DFT results

Task: estimate the B3LYP-D4/C-PCM result for aqueous-phase scission of the indium–nitrogen bond in In(NH2)2(NH3)-NHIn(NH2)2(NH3) (a molecular model for InN) by HCl (3 additional explicit water molecules, 1 M preassociated etchant, incoming ligand binds to the metal first) (remark: this method missed its lab check; the metal has fewer neighbors than in many solids, so may react far more easily than its film; the metal may hold too few waters; ωB97M-V's barriers on metals are below measured ones; forms with a further bridge, which can be much lower, were left out).
Answer: Gibbs energy rise at 25 °C (between the two points that set ωB97M-V's barrier) 69.6 kJ/mol

Q: What does B3LYP-D4/C-PCM give for acid hydrolysis of the Zr–O bond in the ZrO2 cluster model Zr(OH)3-OZr(OH)3 by aqueous H3O⁺ (3 extra explicit H2O, [etchant] = 1 M, hydrolysis pathway) (remark: this method missed its lab check; the metal has fewer neighbors than in many solids, so may react far more easily than its film; the metal may hold too few waters; ωB97M-V's barriers on metals are below measured ones; forms with a further bridge, which can be much lower, were left out)?
A: The Gibbs energy rise at 25 °C (between the two points that set ωB97M-V's barrier) is 47.7 kJ/mol.

Q: What does B3LYP-D4/C-PCM give for the H3PO4-assisted Si(NH2)2F-N(SiH3)2 + H2O reaction (aqueous Si–N cleavage, silicon nitride cluster model) (3 added explicit waters, c(etchant) = 1 mol/L, along the associative path) (remark: this method missed its lab check; probably overstates the barrier, as another protonated group would leave first; counts from a minimum that may not be reached; ωB97M-V's Si-N barriers are far below those from measured etch rates)?
A: The Gibbs energy rise at 25 °C (between the two points that set ωB97M-V's barrier) is 41.8 kJ/mol.

Task: estimate the B3LYP-D4/C-PCM result for the hydrolysis of the Si-Si bond in SiF3-SiH2SiH3 (a cluster model of silicon) in aqueous solution (associative reaction in pure water with 3 more waters included explicitly) (remark: this method missed its lab check).
Answer: Gibbs energy rise at 25 °C (between the two points that set ωB97M-V's barrier) 104.0 kJ/mol

Q: What does B3LYP-D4/C-PCM give for the aqueous cleavage of the Si-O bond of Si(OH)2F-OH by two HF (explicit solvation by 3 extra waters, 1 molar etchant in preassociated form, associative channel) (remark: this method missed its lab check)?
A: The Gibbs energy rise at 25 °C (between the two points that set ωB97M-V's barrier) is 45.2 kJ/mol.

Task: estimate the B3LYP-D4/C-PCM result for the wet-etch step in which aqueous OH⁻ breaks the Ge-Si bond of the SiGe cluster model GeH2(SiH3)-SiH3 (microsolvated with 1 extra H2O, 1 mol·L⁻¹ etchant, adduct-free direct route) (remark: this method missed its lab check; with so few waters the barrier may be far off; ωB97M-V's barriers for Ge and SiGe are far above those from measured etch rates).
Answer: Gibbs energy rise at 25 °C (between the two points that set ωB97M-V's barrier) 97.1 kJ/mol

Task: estimate the B3LYP-D4/C-PCM result for germanium Ge-Ge bond oxidation (aqueous, oxidizer H2SO5, cluster model Ge(GeH3)3-GeH3) (3 additional explicit water molecules, 1 M preassociated etchant, single-step oxidation) (remark: this method missed its lab check; ωB97M-V's barriers for Ge and SiGe are far above those from measured etch rates).
Answer: Gibbs energy rise at 25 °C (between the two points that set ωB97M-V's barrier) 122.9 kJ/mol

Q: What does B3LYP-D4/C-PCM give for the attack of HF2⁻(aq) that breaks the Ti–O bond of TiF3-OSi(OH)3 (a cluster representing titanium silicate) (with 3 extra explicit water molecules and 1 M etchant, route where the new group first attaches to the metal) (remark: this method missed its lab check; the metal has fewer neighbors than in many solids, so may react far more easily than its film; the metal may hold too few waters; ωB97M-V's barriers on metals are below measured ones; forms with a further bridge, which can be much lower, were left out)?
A: The Gibbs energy rise at 25 °C (between the two points that set ωB97M-V's barrier) is 30.1 kJ/mol.

Task: estimate the B3LYP-D4/C-PCM result for neutral Si–O bond hydrolysis in Si(OSiH3)(OH)2–OSiH3 (SiO2 cluster model) in water (associative reaction in pure water with 2 more waters included explicitly) (remark: this method missed its lab check).
Answer: Gibbs energy rise at 25 °C (between the two points that set ωB97M-V's barrier) 100.7 kJ/mol

Q: What does B3LYP-D4/C-PCM give for the SiF3-NHSiH3 + HF reaction in water (Si–N bond breaking, silicon nitride cluster model) (4 added explicit waters, c(etchant) = 1 mol/L, along the associative path) (remark: this method missed its lab check; ωB97M-V's Si-N barriers are far below those from measured etch rates)?
A: The Gibbs energy rise at 25 °C (between the two points that set ωB97M-V's barrier) is 44.3 kJ/mol.

Task: estimate the B3LYP-D4/C-PCM result for the reaction in which H2SO5 in water oxidizes the germanium–silicon bond of the SiGe model cluster GeH3-SiH3 (3 additional explicit water molecules, 1 M preassociated etchant, single-step oxidation) (remark: this method missed its lab check; ωB97M-V's barriers for Ge and SiGe are far above those from measured etch rates).
Answer: Gibbs energy rise at 25 °C (between the two points that set ωB97M-V's barrier) 117.8 kJ/mol

Task: estimate the B3LYP-D4/C-PCM result for aqueous Ge–Si hydrolysis (cluster: GeH(OH)2-SiH3, model for: SiGe, reagent: H2O, assisting species: NH3) (3 added explicit waters, c(etchant) = 1 mol/L, along the associative path) (remark: this method missed its lab check; ωB97M-V's barriers for Ge and SiGe are far above those from measured etch rates).
Answer: Gibbs energy rise at 25 °C (between the two points that set ωB97M-V's barrier) 132.5 kJ/mol

Task: estimate the B3LYP-D4/C-PCM result for the breaking of the silicon-silicon bond in SiH2(SiH3)-SiH3 (a molecular model of silicon) by the OH⁻ ion in water (no further explicit solvent waters, etchant at 1 M, associative pathway) (remark: this method missed its lab check; with so few waters the barrier may be far off).
Answer: Gibbs energy rise at 25 °C (between the two points that set ωB97M-V's barrier) 31.1 kJ/mol

Q: What does B3LYP-D4/C-PCM give for the aqueous cleavage of the Si-N bond of SiF3-N(CH3)SiH3 (a cluster model of SiCN) by HF with H3O⁺ (3 further explicit waters, etchant at 1 mol/L, its parts already together, associative path) (remark: this method missed its lab check; rough, as its top isn't a saddle; ωB97M-V's Si-N barriers are far below those from measured etch rates)?
A: The Gibbs energy rise at 25 °C (between the two points that set ωB97M-V's barrier) is 53.3 kJ/mol.

Q: What does B3LYP-D4/C-PCM give for the aqueous cleavage of the Hf-N bond of Hf(OH)3-NHHf(OH)3 (a cluster model of the oxidised surface of a nitride of Hf) by HF (3 further explicit waters, etchant at 1 mol/L, a path on which the metal first binds the new group) (remark: this method missed its lab check; the metal has fewer neighbors than in many solids, so may react far more easily than its film; the metal may hold too few waters; ωB97M-V's barriers on metals are below measured ones; forms with a further bridge, which can be much lower, were left out)?
A: The Gibbs energy rise at 25 °C (between the two points that set ωB97M-V's barrier) is 53.6 kJ/mol.

Q: What does B3LYP-D4/C-PCM give for the aqueous cleavage of the Zn-Te bond of Zn(OH)(H2O)2-TeH (a cluster model of ZnTe) by HCl (3 further explicit waters, etchant at 1 mol/L, its parts already together, a path on which the metal first binds the new group) (remark: this method missed its lab check; the metal has fewer neighbors than in many solids, so may react far more easily than its film; the metal may hold too few waters; ωB97M-V's barriers on metals are below measured ones)?
A: The Gibbs energy rise at 25 °C (between the two points that set ωB97M-V's barrier) is 55.1 kJ/mol.

Q: What does B3LYP-D4/C-PCM give for the aqueous oxidation of the Si-H bond of Si(OH)3-H by ClO⁻ (3 further explicit waters, etchant at 1 mol/L, multistep oxidation) (remark: this method missed its lab check; only the oxidant's O transfer was searched, and its Cl transfer may be much faster)?
A: The Gibbs energy rise at 25 °C (between the two points that set ωB97M-V's barrier) is 56.4 kJ/mol.

Task: estimate the B3LYP-D4/C-PCM result for Ge–O bond cleavage in GeH3-OH by H2O in the aqueous phase (associative reaction in pure water with 3 more waters included explicitly) (remark: this method missed its lab check).
Answer: Gibbs energy rise at 25 °C (between the two points that set ωB97M-V's barrier) 90.0 kJ/mol

Task: estimate the B3LYP-D4/C-PCM result for the reaction SiH(SiH3)2-SiH3 + HF (Si-Si cleavage, aqueous, Si cluster model) (1 extra explicit H2O, 1 M etchant, associative mechanism) (remark: this method missed its lab check).
Answer: Gibbs energy rise at 25 °C (between the two points that set ωB97M-V's barrier) 184.8 kJ/mol

Q: What does B3LYP-D4/C-PCM give for the aqueous cleavage of the Ga-O bond of Ga(OH)2(H2O)-OZn(OH)(H2O)2 (a cluster model of an oxide of In, Ga, Zn or Sn, such as IGZO or ITO) by OH⁻ (3 extra explicit H2O, [etchant] = 1 M, hydrolysis pathway) (remark: this method missed its lab check; the metal has fewer neighbors than in many solids, so may react far more easily than its film; the metal may hold too few waters; ωB97M-V's barriers on metals are below measured ones; forms with a further bridge, which can be much lower, were left out)?
A: The Gibbs energy rise at 25 °C (between the two points that set ωB97M-V's barrier) is 34.7 kJ/mol.

Task: estimate the B3LYP-D4/C-PCM result for HF-induced splitting of Si(OH)3-N(CH3)SiH3 (SiCN model cluster) at its Si–N bond with H3O⁺ as co-reactant under aqueous conditions (explicit solvation by 3 extra waters, 1 molar etchant in preassociated form, associative channel) (remark: this method missed its lab check; ωB97M-V's Si-N barriers are far below those from measured etch rates).
Answer: Gibbs energy rise at 25 °C (between the two points that set ωB97M-V's barrier) 14.8 kJ/mol

Q: What does B3LYP-D4/C-PCM give for the aqueous cleavage of the Si-O bond of Si(C(CH3)3)(CH3)2-OSiH3 (a cluster model of a silylated oxide or low-k film) by HF2⁻ (3 further explicit waters, etchant at 1 mol/L, direct path with no adduct) (remark: this method missed its lab check)?
A: The Gibbs energy rise at 25 °C (between the two points that set ωB97M-V's barrier) is 116.7 kJ/mol.

Q: What does B3LYP-D4/C-PCM give for the wet-etch step in which aqueous HF cleaves the Ge-H bond of SiGe (modeled as the cluster Ge(GeH3)(SiH3)2-H) (extra explicit H2O: 3, etchant: 1 mol/L, pathway: direct, no adduct) (remark: this method missed its lab check; ωB97M-V's barriers for Ge and SiGe are far above those from measured etch rates)?
A: The Gibbs energy rise at 25 °C (between the two points that set ωB97M-V's barrier) is 147.0 kJ/mol.

Task: estimate the B3LYP-D4/C-PCM result for neutral Si–O bond hydrolysis in SiF3–OSi(OH)3 (SiO2 cluster model) in water (no further explicit solvent waters, etchant at 1 M, associative pathway) (remark: this method missed its lab check).
Answer: Gibbs energy rise at 25 °C (between the two points that set ωB97M-V's barrier) 118.1 kJ/mol